compound & space group & case & method & remark & result \\
\hline
interstitial O in a W(110)/m-HfO2(010)/W(110) stack & - & interface 2, 1.6 Å from the electrode's surface plane, 9.4×10¹³ /cm² & LAK & one site in one model; not checked against measurements & defect formation energy at the electrode Fermi level, referenced to O2 molecules -4.29 eV \\
Si1 Zr1 & Cmcm & - & PBEsol + defect scattering theory & not checked against measurements; this defect holds the excess only above a site fraction of about 3e-15 at 400 °C & Δρ0/Δc for excess Si incorporated as off-centre Si_Zr, c in at.%, c → 0 34.6 μΩ-cm \\
single argon atom on a pristine suspended single-layer 1H-WS2 membrane & - & in the physisorbed state & r2SCAN+rVV10 & - & distance from the midplane of the sheet 4.82 angstrom; AIM atomic charge q(Ar) -0.01 e; minimum Ar(guest)–S(sheet) distance 3.72 angstrom; maximum displacement of the membrane atoms 0.00 angstrom; total spin moment Ms 0.00 μ_B \\
180° domain wall on the (100) plane in tetragonal BaTiO3 & - & εxx = εyy = -2%, polar axis along z & DFT (PBEsol) & not checked against measurements & domain-wall energy 22.2 mJ/m²; domain-wall sideways-motion barrier per unit area (entire wall advancing one step) 91.8 mJ/m²; polarization change from one side of the DW to the other 93.8 μC/cm² \\
bare Rh(111) surface & - & surface Rh atom (bonded to H and 9 Rh, and to Si of the adsorbate; 0.1 Å above the adsorbate-free surface's top heavy atom; one of 6 alike) beside reacted trisilylamine (split into H3NSi3 (on Rh) and 6 × H (on Rh)), coverage 1.01 × 10¹⁴ cm⁻² & r2SCAN on r2SCAN+rVV10 geometries & other products may be lower & ground-state Bader charge of Rh -0.34 e; Bader atomic charge q(Rh) in the core-hole final state, hole charge counted -0.39 e \\
the reaction W(C2H5)F3* → W(C2H5)F2* + F* on W(110) & - & - & optB88-vdW//rev-vdW-DF2 & the same calculation in rev-vdW-DF2 missed its lab check & activation barrier relative to the adsorbed reactant 0.72 eV \\
Cu & - & Mg–vacancy pair moving on the Cu sublattice, path: the lowest for long-range travel & RPBE & - & activation energy for migration 0.69 eV \\
Si & - & V_Si-V_Si pair, lowest-energy configuration for each charge state & hybrid DFT (HSE06) & the spin is unsure & trace of the relaxation volume tensor for q = -1, EF at the VBM -27.1 Å3; charge-state -1 relaxation volume, Fermi level pinned to the conduction band edge -24.3 Å3; biaxial strain coefficient of the defect formation energy ((001) plane, tensile positive), lowest value over all orientations, charge state -1, Fermi energy at the valence-band edge 159 meV/%; upper bound over defect orientations of the formation energy change per unit tensile biaxial strain in the (001) plane, charge -1, Fermi level at VBM 308 meV/%; dE_f/dε for uniaxial stress ∥ [110] (ε > 0 in tension, q = -1, EF = E_VBM, min. over orientations) 39 meV/%; max. dE_f/dε over orientations (uniaxial stress ∥ [110], tensile ε > 0, q = -1, EF = E_VBM) 249 meV/% \\
Cp/Mo(321) & - & 1.11 nm² surface supercell & rev-vdW-DF2 & not checked against measurements; a forced packing, past saturation & average formation energy per adsorbed species at 4.5 per square nanometre, relative to CH4 and H2 in the gas phase 4.42 eV; average formation energy per adsorbed species at 5.4 per square nanometre, relative to CH4 and H2 in the gas phase 4.95 eV \\
gaseous CpH & - & name: cyclopentadiene & ωB97M-V//ωB97X-D3(BJ) & - & vertical IP 8.51 eV; ionization energy (adiabatic) 8.29 eV \\
the gas-phase reaction P(NEtMe)3 → PH(NEtMe)2 + MeN=CHMe & - & - & ωB97M-V//PBE0-D3(BJ) & not checked against measurements & heat of reaction at 298 K (ΔH, negative if exothermic) 95.2 kJ mol⁻¹; ΔGr at 298 K and 1 bar 39 kJ mol⁻¹; ΔGr at 500 K and 1 bar -2 kJ mol⁻¹; ΔGr at 700 K and 1 bar -42 kJ mol⁻¹ \\
reaction CHC* → CH* + C* on Ru(0001) precovered with 3.9 CO per nm² & - & 1.02 nm² surface supercell & harmonic transition-state theory on rev-vdW-DF2 & this method missed its lab check on clean surfaces' barriers & log10 kf(200 °C) in s⁻¹ 1.5; log10 kf(300 °C) in s⁻¹ 3.5; log10 kf(400 °C) in s⁻¹ 4.9; log10 of the reverse rate constant in s⁻¹ at 300 °C, per site at unit coverages 2.3 \\
TiO2 glass & - & reaction Ti-O + NH3 → Ti-NH2 + H-O of one molecule with one Ti-O bond, one representative site, d(Ti–O) = 1.82 Å, ∠Ti–O–Ti = 146°, attacked Ti bound to 5 O, leaving O to 2 Ti & transition-state theory on r2SCAN+rVV10 & not checked against measurements; a learned potential made the glass; other bonds change too; may be several orders of magnitude too high; the search is unsure in glasses with a metal; the attacked bond doesn't fully break; no tunnelling or back reaction & log10 of the rate constant in s⁻¹ from the pre-reaction complex at 25 °C -3.5; base-10 logarithm of the per-bond reaction rate in s⁻¹ under equilibrium with the gas phase (p = 1 bar, T = 25 °C) -31.7 \\
acid dissociation [Pd(OH)2(H2O)4]²⁺ ⇌ [Pd(OH)3(H2O)3]⁺ + H⁺ in water & - & - & r2SCAN-D4/SMD//B3LYP-D4 with 12 explicit outer waters & the same calculation in ωB97M-V/SMD missed its lab check; the method's mean absolute error on like measurements is 2.6 log units; a structure keeps a stray imaginary mode & acidity constant pK_a at 25 °C -1.7 \\
aqueous-phase reaction between NH3 and SiH2(SiH3)2 forming SiH(NH2)(SiH3)2 and H2 & - & purely implicit solvation in pure water, undissociated molecules at 1 M & LC-ωPBE-D3(BJ)/SMD//B3LYP-D4 & checked against only a few measurements & ΔG of reaction (25 °C) -5.1 kJ mol⁻¹ \\
Si dangling bond with mixed back-bonding (two O, one Si) near SiO2-covered Si(001), model 2 & - & 0.9 Å into the a-SiO2 from interface 1 & TASK & one site in one model; one charge is only metastable; the defect moves or rebonds away from this site; a nearby site is lower; a lower state of another sort isn't counted; the same calculation in HSE06 missed its lab check & thermodynamic transition level ε(+1/0) relative to the Si valence band maximum 1.69 eV; thermodynamic transition level ε(+1/-1) relative to the Si valence band maximum 1.45 eV \\